Relaxed structures from a DFT study of one NH3 molecule in amorphous TiSi2O6

They can include metastable forms, forms that only their symmetry keeps from distorting, and reference structures, such as a clean host or a free molecule. Many lattices were held, and may come from another functional. Learned potentials proposed many of the starting structures, and made any amorphous part.

A cell of the film with one added NH3 (3 H, 1 N, 72 O, 24 Si and 12 Ti atoms), relaxed in r2SCAN+rVV10:
112
Lattice="11.3747 0.2908 -0.1007 0.285 11.7383 -0.0142 -0.1017 -0.0138 11.7786" pbc="T T T"
O 7.772 3.018 0.056
O 10.323 3.713 0.139
O 2.291 9.449 0.196
O 11.22 8.756 0.29
Si 0.71 9.835 0.299
O 4.476 11.081 0.509
O 2.692 5.073 0.634
O 8.647 7.936 0.688
Si 3.819 9.608 0.704
O 9.593 1.204 0.772
Si 9.199 2.776 0.81
O 10.728 6.243 0.76
Ti 6.23 11.449 0.845
Si 10.242 7.744 1.053
O 4.402 3.247 1.57
O 6.415 7.427 1.611
O 0.428 10.651 1.659
Si 3.201 4.295 1.942
O 6.171 1.242 2.064
O 6.77 10.462 2.194
Ti 10.433 0.47 2.264
O 3.94 9.234 2.25
O 9.006 3.155 2.377
Ti 7.936 7.319 2.481
O 0.095 1.653 2.56
Si 5.466 2.614 2.624
O 1.957 3.472 2.554
O 9.99 7.914 2.661
O 8.293 5.626 2.905
O 6.519 3.753 3.015
O 9.134 11.561 3.002
O 3.711 5.36 3.055
Si 8.075 4.077 3.308
Si 1.207 2.37 3.439
Ti 7.475 11.71 3.555
Si 4.216 9.776 3.742
O 4.648 11.354 3.855
O 2.234 1.203 3.954
O 4.633 2.222 3.966
O 7.953 8.11 4.204
O 5.363 8.828 4.359
N 11.337 11.844 4.412
Si 3.741 0.994 4.498
O 2.79 9.684 4.487
Ti 10.13 8.066 4.612
O 0.444 8.45 4.563
H 0.978 11.473 4.594
O 7.239 1.465 4.652
O 0.518 3.032 4.758
Ti 3.593 5.659 4.841
H 10.927 10.999 4.811
O 8.434 3.766 4.861
O 7.291 10.536 4.939
H 10.762 0.88 5.031
Si 6.84 8.997 5.028
O 2.662 7.157 5.243
O 10.354 6.433 5.263
Si 1.892 8.574 5.26
O 2.669 4.27 5.523
O 5.207 5.675 5.635
Si 7.745 2.555 5.726
O 3.738 0.944 6.106
Si 1.316 3.561 6.073
O 9.694 8.998 6.136
O 6.725 8.473 6.549
O 6.548 3.177 6.615
O 8.82 1.848 6.746
Si 10.668 5.997 6.835
O 1.718 9.177 6.75
O 0.433 4.578 6.936
O 1.651 2.293 7.014
Ti 5.75 4.736 7.109
O 4.251 9.874 7.202
Si 2.775 1.198 7.392
O 11.215 7.374 7.538
O 9.338 5.538 7.592
Si 10.13 8.6 7.668
Si 2.705 9.986 7.738
O 2.319 11.555 7.786
Ti 5.699 9.062 7.907
O 4.223 4.256 7.97
O 6.778 5.637 8.227
Si 8.79 1.56 8.337
O 10.796 9.868 8.406
O 8.862 8.039 8.515
O 3.65 1.734 8.637
O 10.096 0.704 8.782
O 4.788 7.723 8.789
O 7.462 0.735 8.903
O 6.5 10.281 8.939
Ti 8.328 6.327 8.957
O 8.493 2.896 9.216
Si 4.048 3.209 9.189
O 2.609 9.299 9.209
Si 10.441 10.991 9.51
O 5.481 3.088 9.94
Ti 3.519 7.943 9.99
Si 7.432 11.093 10.018
O 2.896 3.737 10.179
O 2.62 6.408 10.199
O 9.001 10.66 10.168
Ti 7.064 2.33 10.278
O 9.322 5.663 10.344
O 7.012 7.243 10.332
O 0.568 4.826 10.664
O 0.198 10.658 10.764
Si 2.155 4.997 10.857
O 6.6 0.606 11.056
Si 10.506 5.162 11.305
O 6.892 10.054 11.372
O 4.541 8.528 11.517
Ti 6.733 8.199 11.695

A cell of the film with one added NH3 (3 H, 1 N, 72 O, 24 Si and 12 Ti atoms), relaxed in r2SCAN+rVV10:
112
Lattice="11.3747 0.2908 -0.1007 0.285 11.7383 -0.0142 -0.1017 -0.0138 11.7786" pbc="T T T"
O 7.801 3.128 -0.005
O 10.392 3.786 0.033
O 11.228 8.786 0.213
O 2.321 9.489 0.174
Si 0.747 9.846 0.219
O 4.525 11.098 0.457
O 9.643 1.328 0.628
O 10.7 6.294 0.648
O 8.636 8.003 0.648
Si 3.869 9.608 0.619
Si 9.234 2.906 0.714
O 2.34 4.693 0.788
Ti 6.264 11.457 0.81
Si 10.233 7.792 0.983
O 4.306 3.11 1.635
O 6.407 7.471 1.567
O 0.412 10.677 1.558
Ti 10.32 0.449 2.062
O 6.181 1.215 2.085
Si 3.015 4.021 2.062
O 4.017 9.28 2.183
O 6.856 10.475 2.163
O 9.047 3.237 2.288
Ti 7.941 7.354 2.416
O 10.013 7.912 2.603
Si 5.438 2.558 2.665
O 1.854 3.118 2.717
O 8.233 5.648 2.844
O 11.296 1.623 2.953
O 6.505 3.716 2.969
O 9.249 11.514 3.044
O 3.511 5.169 3.099
Si 8.06 4.092 3.237
Ti 7.525 11.683 3.539
Si 1.129 2.122 3.739
Si 4.256 9.778 3.693
O 4.713 11.342 3.919
O 4.616 2.187 4.025
O 7.979 8.126 4.148
O 2.221 1.037 4.244
O 5.389 8.808 4.31
O 2.819 9.693 4.406
O 0.416 8.561 4.516
Si 3.785 0.94 4.63
O 7.278 1.457 4.602
Ti 10.145 8.105 4.561
O 8.445 3.772 4.781
Ti 3.487 5.659 4.836
O 7.305 10.531 4.916
O 0.487 2.938 4.977
Si 6.858 8.983 4.99
O 10.451 6.466 5.209
O 2.599 7.208 5.192
Si 1.87 8.66 5.192
O 5.101 5.677 5.636
Si 7.779 2.564 5.664
O 2.551 4.377 5.662
O 9.649 8.947 6.112
O 3.861 0.976 6.243
Si 1.272 3.563 6.242
O 6.559 3.188 6.527
O 6.741 8.466 6.507
O 8.832 1.887 6.712
O 1.74 9.217 6.711
Si 10.581 6.007 6.793
O 0.316 4.559 7.061
Ti 5.729 4.707 7.061
O 1.759 2.364 7.196
O 4.26 9.886 7.168
H 2.784 7.082 7.258
O 9.173 5.623 7.432
Si 2.848 1.211 7.5
O 11.13 7.358 7.572
Si 10.055 8.609 7.656
Si 2.725 10.005 7.727
O 2.353 11.573 7.827
Ti 5.747 9.127 7.867
O 4.215 4.188 7.955
O 6.701 5.602 8.218
H 2.957 5.741 8.183
N 2.601 6.703 8.188
Si 8.817 1.6 8.298
H 1.578 6.682 8.275
O 10.755 9.877 8.356
O 8.78 8.085 8.514
O 10.122 0.737 8.735
O 3.701 1.702 8.785
O 4.977 7.784 8.804
O 7.492 0.787 8.891
Ti 8.25 6.355 8.911
O 6.56 10.348 8.89
O 8.525 2.94 9.175
Si 4.076 3.213 9.244
O 2.626 9.287 9.185
Si 10.464 11.022 9.458
Ti 3.508 7.826 9.816
O 5.524 3.156 9.962
Si 7.468 11.134 10.003
Ti 7.101 2.373 10.243
O 2.936 3.82 10.197
O 9.358 5.676 10.189
O 9.042 10.722 10.167
O 7.025 7.166 10.355
O 0.605 4.966 10.527
O 0.254 10.67 10.675
O 2.812 6.436 10.77
Si 2.155 4.983 10.999
O 6.654 0.652 11.056
Si 10.542 5.24 11.175
O 6.919 10.083 11.33
O 4.588 8.563 11.418
Ti 6.667 8.212 11.637

A cell of the film with one added NH3 (3 H, 1 N, 72 O, 24 Si and 12 Ti atoms), relaxed in r2SCAN+rVV10:
112
Lattice="11.3747 0.2908 -0.1007 0.285 11.7383 -0.0142 -0.1017 -0.0138 11.7786" pbc="T T T"
O 7.69 3.063 0.003
H 6.899 5.322 -0.031
O 10.238 3.662 0.064
O 11.229 8.717 0.193
O 2.339 9.409 0.231
Si 0.746 9.789 0.252
O 8.629 7.797 0.531
O 2.258 4.96 0.637
H 5.477 5.826 0.602
O 10.706 6.191 0.633
O 4.559 11.02 0.592
Si 3.887 9.555 0.749
O 9.4 1.212 0.845
Si 9.081 2.817 0.803
Si 10.228 7.696 0.934
Ti 6.289 11.534 0.884
O 4.179 3.427 1.52
O 5.886 1.461 1.634
O 0.422 10.604 1.603
O 6.463 7.924 1.73
Si 2.872 4.285 1.954
Ti 10.357 0.381 2.162
O 8.923 3.305 2.333
O 4.024 9.173 2.297
O 7.121 10.836 2.349
Si 5.288 2.704 2.456
Ti 7.949 7.487 2.48
O 9.988 7.959 2.543
O 1.755 3.315 2.596
O 11.319 1.729 2.76
O 8.069 5.732 2.846
O 6.388 3.796 2.878
O 3.354 5.407 3.026
Si 7.915 4.175 3.245
O 9.604 11.417 3.464
Si 1.129 2.226 3.595
O 4.579 2.209 3.829
Si 4.321 9.744 3.781
O 4.7 11.332 3.844
Ti 7.845 11.551 3.877
O 2.225 1.112 4.032
O 8.064 8.177 4.264
O 5.499 8.856 4.436
Si 3.777 0.966 4.468
O 0.542 8.485 4.503
O 2.923 9.622 4.545
O 7.263 1.476 4.564
Ti 10.239 8.119 4.557
O 8.264 3.848 4.801
Ti 3.506 5.625 4.83
O 0.488 2.945 4.893
O 10.514 6.475 5.209
Si 6.931 8.931 5.206
O 2.629 7.107 5.329
Si 1.95 8.578 5.291
O 7.41 10.483 5.252
O 2.675 4.195 5.529
O 5.174 5.624 5.54
Si 7.69 2.588 5.679
O 3.872 1 6.079
O 9.843 8.991 6.107
Si 1.347 3.495 6.153
O 6.458 3.152 6.564
O 8.755 1.893 6.715
O 6.786 8.298 6.681
Si 10.796 6.04 6.785
O 1.8 9.184 6.775
O 0.495 4.561 6.988
Ti 5.723 4.75 7.048
O 1.746 2.251 7.092
Si 2.922 1.179 7.389
O 4.406 9.607 7.38
O 9.422 5.615 7.508
O 11.388 7.392 7.497
Si 10.319 8.633 7.63
Si 2.852 9.907 7.775
O 2.568 11.499 7.78
O 4.222 4.323 7.982
O 6.809 5.654 8.135
Ti 5.85 8.771 8.186
Si 8.751 1.567 8.304
O 10.906 9.934 8.369
O 9.084 8.06 8.495
O 3.764 1.768 8.639
O 10.074 0.739 8.77
Ti 8.373 6.396 8.806
O 7.446 0.723 8.886
O 4.599 7.509 8.906
O 6.5 10.271 8.948
O 8.428 2.903 9.183
Si 4.036 3.266 9.194
O 2.567 9.299 9.258
Si 10.472 11.016 9.482
O 6.982 7.765 9.825
O 5.463 3.19 9.975
Si 7.445 11.046 10.023
Ti 3.376 7.907 10.069
O 9.032 10.653 10.139
Ti 7.006 2.312 10.231
O 2.845 3.772 10.156
O 9.126 5.635 10.307
O 2.406 6.412 10.312
O 0.386 4.726 10.448
H 5.595 5.715 10.738
Si 1.947 4.948 10.812
O 0.226 10.67 10.751
O 6.608 0.575 11.032
Si 10.38 5.11 11.188
O 6.925 10.024 11.437
Ti 6.737 8.143 11.537
O 4.558 8.484 11.515
N 6.036 5.984 11.62

A cell of the film with one added NH3 (3 H, 1 N, 72 O, 24 Si and 12 Ti atoms), relaxed in r2SCAN+rVV10:
112
Lattice="11.3747 0.2908 -0.1007 0.285 11.7383 -0.0142 -0.1017 -0.0138 11.7786" pbc="T T T"
O 7.743 2.942 0.021
O 10.309 3.61 0.075
O 2.355 9.328 0.185
O 11.28 8.665 0.327
Si 0.776 9.737 0.306
O 2.381 5.078 0.589
O 4.501 11.008 0.562
O 10.71 6.148 0.73
O 8.676 7.862 0.665
Si 3.879 9.526 0.728
O 9.526 1.142 0.793
Si 9.142 2.737 0.783
Ti 6.225 11.535 0.868
Si 10.263 7.661 1.048
O 4.241 3.482 1.531
O 6.442 7.497 1.623
O 0.542 10.604 1.644
O 5.863 1.436 1.664
Si 2.944 4.37 1.914
Ti 10.446 0.384 2.164
O 8.977 3.17 2.332
O 4.006 9.159 2.275
O 7.074 10.761 2.299
Si 5.322 2.722 2.466
O 1.792 3.393 2.506
Ti 7.957 7.305 2.487
O 10.012 7.851 2.654
O 11.346 1.789 2.756
O 6.463 3.761 2.905
O 8.249 5.609 2.931
O 3.375 5.494 3.005
Si 8.007 4.046 3.274
O 9.611 11.418 3.396
Si 1.155 2.335 3.534
O 4.586 2.241 3.831
Si 4.251 9.77 3.751
O 4.636 11.354 3.803
Ti 7.838 11.521 3.782
O 2.22 1.213 4.021
O 7.983 8.109 4.209
Si 3.765 1.005 4.443
O 5.427 8.864 4.381
O 7.182 1.41 4.499
O 2.843 9.652 4.502
Ti 10.178 8.103 4.608
O 0.472 8.493 4.573
O 0.546 3.122 4.819
O 8.339 3.683 4.824
Ti 3.566 5.743 4.792
Si 6.876 8.922 5.112
O 7.391 10.455 5.152
O 10.449 6.469 5.266
Si 1.901 8.62 5.307
O 2.628 7.173 5.367
O 2.802 4.266 5.48
O 5.224 5.716 5.498
Si 7.624 2.462 5.67
O 3.848 0.996 6.058
Si 1.44 3.639 6.068
O 9.692 8.979 6.14
O 6.383 3.138 6.459
O 6.702 8.339 6.6
O 8.576 1.691 6.727
Si 10.806 6.078 6.833
O 1.742 9.27 6.776
O 0.629 4.709 6.943
O 1.754 2.354 7
Ti 5.74 4.758 6.981
O 4.315 9.857 7.236
Si 2.898 1.254 7.348
H 11.075 2.486 7.401
O 11.309 7.458 7.537
O 9.524 5.529 7.624
Si 10.16 8.622 7.665
H 10.076 3.808 7.756
Si 2.767 10.043 7.75
O 2.441 11.627 7.775
O 4.266 4.375 7.976
O 6.872 5.638 8.023
Ti 5.72 8.992 7.974
N 10.407 2.881 8.063
Si 8.916 1.721 8.348
O 10.777 9.891 8.417
O 8.921 7.997 8.505
O 3.744 1.829 8.591
O 4.717 7.696 8.829
O 10.062 0.671 8.936
H 10.932 3.035 8.928
Ti 8.325 6.314 8.925
O 6.562 10.238 8.947
O 7.562 0.758 9.02
O 8.201 3.006 9.136
Si 4.042 3.317 9.181
O 2.638 9.383 9.231
Si 10.418 10.947 9.579
O 5.394 3.185 10.047
Ti 3.448 7.969 10.019
Si 7.463 11.088 10.027
O 2.801 3.813 10.086
Ti 6.947 2.302 10.244
O 2.463 6.472 10.193
O 7.031 7.276 10.222
O 9.001 10.575 10.267
O 9.194 5.57 10.36
O 0.426 4.782 10.503
Si 2.003 5.03 10.777
O 0.219 10.561 10.793
O 6.485 0.543 11.028
Si 10.426 5.093 11.265
O 6.897 10.009 11.436
O 4.579 8.457 11.516
Ti 6.765 8.184 11.653

A cell of the film with one added NH3 (3 H, 1 N, 72 O, 24 Si and 12 Ti atoms), relaxed in r2SCAN+rVV10:
112
Lattice="11.3747 0.2908 -0.1007 0.285 11.7383 -0.0142 -0.1017 -0.0138 11.7786" pbc="T T T"
O 7.74 3.014 0.028
O 10.324 3.591 0.125
O 2.409 9.3 0.184
O 11.336 8.552 0.264
Si 0.811 9.638 0.307
N 0.885 1.128 0.635
O 4.526 11.021 0.574
H 0.794 2.142 0.678
O 2.334 4.97 0.732
O 8.726 7.867 0.697
Si 3.927 9.526 0.741
H 1.86 0.9 0.838
O 9.486 1.159 0.769
Si 9.126 2.746 0.811
O 10.726 6.089 0.756
Ti 6.256 11.563 0.908
Si 10.311 7.609 1.063
O 5.851 1.461 1.705
O 6.484 7.506 1.662
O 0.559 10.406 1.692
O 4.13 3.388 1.755
Ti 10.632 0.425 2.003
Si 2.841 4.303 2.101
O 4.068 9.165 2.287
O 7.067 10.799 2.33
O 8.941 3.152 2.359
Ti 8.009 7.291 2.509
Si 5.304 2.679 2.61
O 1.65 3.357 2.679
O 10.079 7.781 2.676
O 8.248 5.586 2.919
O 6.44 3.744 2.999
O 11.245 1.721 3.051
O 3.267 5.433 3.182
O 9.695 11.39 3.179
Si 7.999 4.04 3.312
Si 1.081 2.282 3.75
Ti 8.01 11.524 3.749
Si 4.301 9.713 3.791
O 4.596 11.307 3.905
O 4.673 2.147 4.009
O 2.236 1.21 4.133
O 8.057 8.036 4.247
O 5.536 8.867 4.382
O 2.911 9.47 4.535
Si 3.765 0.949 4.585
O 7.397 1.39 4.568
O 0.534 8.344 4.609
Ti 10.244 7.961 4.652
O 8.382 3.74 4.862
Ti 3.51 5.615 4.978
O 0.486 3.023 5.054
Si 6.981 8.922 5.121
O 7.569 10.425 5.113
O 10.527 6.345 5.353
Si 1.936 8.513 5.38
O 5.207 5.564 5.599
O 2.65 7.073 5.589
Si 7.783 2.477 5.718
O 2.715 4.162 5.664
O 3.818 0.914 6.201
O 9.751 8.859 6.169
Si 1.375 3.515 6.312
O 6.534 3.048 6.579
O 6.764 8.361 6.615
O 8.827 1.772 6.77
O 1.722 9.259 6.796
Si 10.778 5.963 6.95
Ti 5.767 4.638 7.075
O 1.745 2.249 7.23
O 0.566 4.574 7.193
O 4.306 9.76 7.274
Si 2.895 1.158 7.52
O 9.413 5.506 7.645
O 11.289 7.349 7.657
Si 10.168 8.542 7.717
Si 2.765 9.943 7.814
O 4.254 4.241 8.02
Ti 5.736 8.925 7.992
O 2.468 11.52 7.96
O 6.816 5.575 8.145
Si 8.804 1.482 8.363
O 10.79 9.848 8.419
O 8.901 7.985 8.565
O 3.78 1.717 8.752
O 7.485 0.643 8.926
O 10.119 0.667 8.886
O 4.766 7.608 8.853
Ti 8.327 6.272 8.959
O 6.527 10.164 9.02
O 8.483 2.835 9.209
Si 4.086 3.229 9.267
O 2.627 9.211 9.258
Si 10.46 10.924 9.564
O 5.522 3.155 10.013
Ti 3.522 7.872 10.072
Si 7.451 11.013 10.078
O 9.029 10.604 10.241
Ti 7.054 2.284 10.267
O 2.917 3.729 10.261
O 2.578 6.368 10.343
O 7.037 7.232 10.307
O 9.236 5.545 10.377
O 0.494 4.72 10.562
O 0.238 10.514 10.808
Si 2.059 4.94 10.904
O 6.584 0.56 11.052
Si 10.465 5.054 11.273
H 0.617 0.849 11.441
O 4.644 8.46 11.54
O 6.942 10.026 11.478
Ti 6.806 8.177 11.704

A cell of the film with one added NH3 (3 H, 1 N, 72 O, 24 Si and 12 Ti atoms), relaxed in r2SCAN+rVV10:
112
Lattice="11.3747 0.2908 -0.1007 0.285 11.7383 -0.0142 -0.1017 -0.0138 11.7786" pbc="T T T"
O 7.843 3.008 -0.03
O 10.394 3.704 0.042
O 2.357 9.445 0.097
O 11.284 8.755 0.196
Si 0.777 9.832 0.204
O 4.545 11.072 0.42
O 2.772 5.064 0.529
O 8.712 7.931 0.59
Si 3.886 9.599 0.605
O 9.66 1.198 0.698
Si 9.271 2.771 0.723
O 10.794 6.239 0.664
Ti 6.299 11.441 0.754
Si 10.307 7.74 0.956
O 4.484 3.24 1.468
O 6.478 7.42 1.509
O 0.505 10.649 1.566
Si 3.281 4.288 1.838
O 6.253 1.235 1.971
O 4.009 9.22 2.149
O 6.851 10.455 2.1
Ti 10.511 0.462 2.183
O 9.084 3.168 2.287
O 2.038 3.463 2.449
Ti 7.998 7.321 2.384
O 0.165 1.652 2.474
Si 5.545 2.608 2.527
O 10.054 7.912 2.563
O 8.355 5.633 2.819
O 6.594 3.749 2.922
O 3.79 5.357 2.949
O 9.219 11.536 2.923
Si 8.147 4.081 3.219
Si 1.282 2.373 3.344
Ti 7.557 11.703 3.461
Si 4.28 9.772 3.639
O 4.71 11.35 3.743
O 2.304 1.205 3.867
O 4.708 2.215 3.865
O 8.017 8.117 4.104
O 5.425 8.825 4.264
N 11.416 11.846 4.33
Si 3.815 0.988 4.397
O 2.852 9.686 4.381
Ti 10.194 8.066 4.514
O 0.507 8.451 4.464
H 1.058 11.507 4.523
O 7.324 1.463 4.551
O 0.6 3.048 4.658
Ti 3.673 5.667 4.733
H 11.03 10.985 4.717
O 8.505 3.77 4.772
O 7.347 10.539 4.849
Si 6.903 8.998 4.932
H 10.81 0.865 4.953
O 2.73 7.159 5.134
O 10.421 6.434 5.169
Si 1.957 8.575 5.156
O 2.756 4.279 5.419
O 5.283 5.681 5.535
Si 7.817 2.554 5.63
O 3.823 0.934 6.005
Si 1.403 3.571 5.972
O 9.76 8.999 6.039
O 6.612 3.171 6.512
O 6.793 8.47 6.451
O 1.787 9.178 6.648
O 8.886 1.849 6.657
Si 10.747 5.999 6.739
O 0.522 4.59 6.836
O 1.746 2.302 6.909
Ti 5.822 4.735 7.006
O 4.322 9.871 7.1
Si 2.859 1.197 7.289
O 11.287 7.38 7.44
O 9.423 5.531 7.502
Si 10.197 8.601 7.571
Si 2.775 9.987 7.635
O 2.393 11.558 7.678
Ti 5.766 9.056 7.809
O 4.3 4.253 7.874
O 6.856 5.63 8.122
Si 8.849 1.56 8.248
O 10.859 9.872 8.308
O 8.932 8.033 8.417
O 3.734 1.728 8.536
O 10.157 0.707 8.695
O 4.852 7.716 8.686
O 7.522 0.732 8.812
O 6.565 10.276 8.843
Ti 8.402 6.32 8.86
O 8.55 2.895 9.126
Si 4.12 3.206 9.092
O 2.679 9.301 9.107
Si 10.504 10.991 9.417
O 5.546 3.09 9.858
Ti 3.583 7.939 9.886
Si 7.495 11.087 9.925
O 2.956 3.73 10.07
O 2.685 6.403 10.096
O 9.064 10.657 10.073
Ti 7.127 2.327 10.193
O 7.079 7.237 10.229
O 9.387 5.656 10.252
O 0.635 4.823 10.57
O 0.261 10.656 10.671
Si 2.224 4.991 10.754
O 6.664 0.599 10.966
Si 10.573 5.155 11.21
O 6.955 10.047 11.277
O 4.605 8.52 11.414
Ti 6.798 8.19 11.594

A cell of the film with one added NH3 (3 H, 1 N, 72 O, 24 Si and 12 Ti atoms), relaxed in r2SCAN+rVV10:
112
Lattice="11.8276 0.0643 -0.23 0.0642 11.7037 0.0183 -0.2289 0.0183 12.0015" pbc="T T T"
Ti 2.03 4.771 -0.013
O 10.502 4.449 0.168
Ti 5.515 7.579 0.233
Si 3.07 9.435 0.222
O 7.24 8.228 0.328
O 2.698 11.007 0.344
O 6.461 0.621 0.541
Ti 5.199 4.395 0.542
O 9.055 0.455 0.95
H 9.793 9.626 1.01
H 9.957 8.001 1.143
O 4.046 6.576 1.173
O 2.625 1.754 1.325
O 6.428 5.672 1.269
Si 2.123 0.23 1.552
N 9.602 8.83 1.623
O 0.491 0.197 1.661
Si 7.573 0.257 1.681
O 2.868 8.792 1.726
Ti 10.717 1.05 1.796
O 2.035 4.298 1.753
O 4.537 3.495 1.951
Ti 10.285 4.435 1.971
Ti 7.432 8.653 2.032
Si 2.982 3.062 2.223
O 5.493 8.298 2.247
O 10.823 2.759 2.324
Si 3.939 7.716 2.341
O 7.472 10.467 2.269
O 8.546 4.619 2.408
H 10.145 8.926 2.486
Si 7.305 5.643 2.664
O 7.384 1.274 2.938
O 11.296 5.668 2.861
O 2.855 11.387 2.931
O 7.89 7.126 2.972
O 10.155 0.321 3.377
O 2.789 2.719 3.781
O 5.158 0.267 3.917
O 6.373 5.159 3.905
O 3.583 7.357 3.873
Si 6.446 1.195 4.259
Si 3.77 11.316 4.25
O 10.736 8.147 4.421
O 0.615 1.36 4.511
Ti 11.065 6.327 4.53
O 6.09 2.692 4.727
O 3.837 9.802 4.779
Ti 11.177 0.281 4.857
Si 2.096 1.845 4.941
O 0.385 10.36 4.933
O 9.637 5.397 5.088
Si 6.198 4.226 5.215
Si 3.843 8.246 5.218
O 3.009 0.566 5.344
Si 11.228 9.334 5.41
O 7.217 0.509 5.516
O 5.29 7.911 5.87
O 10.053 10.375 5.893
O 0.511 6.052 6.04
O 4.833 4.527 6.055
O 1.921 2.753 6.228
O 7.445 4.505 6.235
O 2.737 7.875 6.34
Si 9.004 4.875 6.491
O 10.757 1.009 6.625
O 6.039 10.218 6.747
O 0.112 8.586 6.918
O 9.798 3.559 6.984
Si 6.779 11.629 6.961
O 7.636 8.076 7.053
Si 6.114 8.65 7.053
Ti 1.268 7.264 7.197
O 5.645 0.903 7.635
Si 4.432 4.528 7.632
O 9.263 6.082 7.564
Ti 9.902 11.344 7.555
Si 2.139 2.847 7.81
O 8.114 11.385 7.844
O 2.843 4.314 7.947
Ti 10.722 2.544 8.156
O 4.739 5.967 8.222
Si 8.34 7.215 8.252
O 3.198 1.738 8.373
O 5.247 3.354 8.411
O 0.69 2.693 8.485
O 10.765 10.12 8.546
O 5.52 8.349 8.554
Si 4.8 1.807 8.665
O 1.214 7.206 9.035
O 10.056 0.959 9.086
O 7.208 6.417 9.088
Si 5.651 6.846 9.19
O 9.066 8.244 9.25
O 10.305 3.504 9.655
Si 10.155 9.301 9.811
O 5.123 1.339 10.179
O 11.266 8.39 10.539
O 7.729 1.422 10.574
Si 0.915 7.664 10.572
O 5.199 6.611 10.71
Ti 9.326 0.642 10.787
O 9.556 10.481 10.79
Si 10.917 3.373 11.145
O 1.93 8.814 11.065
Si 6.266 1.663 11.279
O 0.693 3.515 11.325
O 3.488 4.427 11.462
O 1.051 6.381 11.546
O 10.524 1.838 11.677
O 6.079 3.195 11.782
O 4.373 9.104 11.792

A cell of the film with one added NH3 (3 H, 1 N, 72 O, 24 Si and 12 Ti atoms), relaxed in r2SCAN+rVV10:
112
Lattice="11.8276 0.0643 -0.23 0.0642 11.7037 0.0183 -0.2289 0.0183 12.0015" pbc="T T T"
Ti 5.129 7.846 -0.064
Ti 2.195 4.858 -0.016
O 10.58 4.498 0.122
Si 2.794 9.726 0.168
O 2.449 11.287 0.336
O 6.61 0.182 0.391
O 6.836 8.199 0.451
Ti 5.341 4.006 0.641
H 9.184 6.977 0.633
H 10.809 7.089 0.557
O 9.153 0.461 0.919
N 10.036 6.867 1.188
O 4.07 6.991 1.183
O 6.355 5.348 1.373
O 2.333 1.93 1.502
Si 7.709 0.056 1.596
O 2.527 9.004 1.627
Si 1.979 0.367 1.682
O 2.203 4.532 1.768
O 0.383 0.223 1.901
Ti 10.676 1.238 1.865
Ti 10.303 4.732 1.941
H 10.023 7.576 1.924
O 4.522 3.256 2.05
O 10.775 2.963 2.238
Ti 6.881 8.711 2.174
O 7.819 10.262 2.229
Si 2.917 3.184 2.34
Si 3.687 8.099 2.323
O 5.104 8.936 2.5
O 8.605 4.794 2.578
Si 7.21 5.599 2.749
O 7.325 1.096 2.775
O 7.517 7.198 2.937
O 2.925 11.472 2.916
O 11.438 5.518 3.154
O 10.039 0.61 3.486
O 3.297 7.564 3.792
O 2.68 2.996 3.911
O 5.227 0.121 3.999
O 6.365 5.127 4.046
Si 6.517 1.089 4.175
Si 3.759 11.377 4.294
O 10.783 8.096 4.448
O 0.62 1.454 4.539
O 6.157 2.599 4.565
Ti 11.078 6.289 4.725
O 0.325 10.422 4.682
Ti 11.169 0.347 4.832
O 3.651 9.904 4.939
Si 2.066 1.988 5.008
Si 6.235 4.053 5.246
Si 3.791 8.306 5.165
O 3.06 0.744 5.307
Si 11.312 9.374 5.284
O 7.408 0.521 5.41
O 9.579 5.53 5.36
O 5.349 7.962 5.502
O 10.156 10.382 5.887
O 4.858 4.216 6.1
O 0.526 6.071 6.244
O 7.478 4.246 6.284
O 1.882 2.783 6.367
O 2.922 7.752 6.402
O 6.353 10.131 6.465
O 10.895 0.982 6.668
Si 8.975 4.765 6.656
Si 6.169 8.577 6.76
O 0.371 8.757 6.757
Si 6.974 11.567 6.824
O 9.916 3.511 7.042
O 7.583 7.811 6.98
Ti 1.357 7.356 7.213
O 5.743 0.745 7.491
Ti 10.065 11.303 7.574
Si 4.571 4.333 7.696
O 8.264 11.381 7.778
Si 2.245 2.734 7.926
O 8.999 5.832 7.896
O 3.01 4.163 8.141
O 4.988 5.809 8.091
Ti 10.862 2.486 8.213
O 5.333 8.384 8.152
O 3.326 1.57 8.319
Si 8.221 7.169 8.348
O 5.399 3.162 8.475
Si 4.933 1.598 8.594
O 10.903 10.035 8.56
O 0.839 2.546 8.672
Si 5.464 7.012 9.012
O 1.274 7.295 9.04
O 10.218 0.897 9.123
O 9.059 8.29 9.129
O 7.025 6.773 9.373
O 10.446 3.471 9.681
Si 10.189 9.242 9.785
O 5.263 1.019 10.072
O 4.612 7.059 10.365
O 7.861 1.238 10.502
O 11.186 8.2 10.527
Si 0.925 7.731 10.558
Ti 9.491 0.581 10.83
O 9.642 10.431 10.771
O 1.714 9.078 10.984
Si 6.385 1.313 11.199
Si 11.036 3.394 11.187
O 0.818 3.621 11.381
O 3.71 4.485 11.58
O 1.283 6.511 11.56
O 10.663 1.854 11.714
O 6.15 2.784 11.833
O 4.128 9.48 11.793
